Computed values

| Formula | System | Method | Remark | Result |
|---|---|---|---|---|
| (101)-oriented α-cristobalite SiO2 with a single-silanol surface concentration of 4.9 × 10¹⁴ cm⁻² | C atom (in C4H10AlO4; bonded to 3 H and C; one of 2 alike) of the adsorbed product of the step O-AlMe(OiPr)* + O3 → O-Al(OiPr)(OOOMe)* (earlier: AlMe2(OiPr) monomer binds at O-H and loses Me as CH4), adsorbate coverage of 0.61 per nm² | PBEsol ΔSCF on r2SCAN+rVV10 geometries | its lab check passed, but had no case like this; the product may have lower forms | BE(C 1s) relative to E_vac of the surface prior to adsorption (single-line experimental calibration) 290.03 eV |
| W(110) with 5.3 Cl per nm² on its terrace | etch step *WCl5 + *Cl → WCl6(g) (the W is an adatom, and takes Cl from the terrace), 1.13 nm² cell | r2SCAN+rVV10 | - | W-Cl separation at the saddle point (bond formed in the reaction) 2.70 angstrom; W-Cl interatomic distance at the saddle point, shorter of two bonds the reaction breaks 4.14 angstrom; W–Cl distance at the saddle point, longer of two bonds broken by the reaction 4.42 angstrom; minimum possible magnitude of the TS imaginary frequency 46 1/cm |
| amorphous InGaZnO4 generated with a cooling rate of 3 K/ps | Ga atom (bonded to 4 O at 1.83 to 1.88 Å) (the lower in coupling of 2 such), non-defective cell, melt-quench realization 7 | LAK on r2SCAN geometries | such values missed their lab check; a learned potential made the glass | ⁷¹Ga C_Q -6.0 MHz |
| non-crystalline In-Zn oxide of metal composition In:Zn = 5:1 | O atom (bonded to 4 In; 3.67 Å from the defect) at interstitial H (charge -1; as a hydroxyl; nearest metals In at 2.5 Å, In at 2.6 Å, In at 2.6 Å, In at 2.7 Å and In at 3.0 Å) | HSE06 on r2SCAN geometries | such values missed their lab check; a learned potential made the glass; it may ionize in a larger cell; metals trap two of the electrons, and in HSE06 such forms are almost never as stable as charge +1; includes a lasting rearrangement of the glass | nuclear quadrupole coupling constant C_Q of ¹⁷O -2.21 MHz |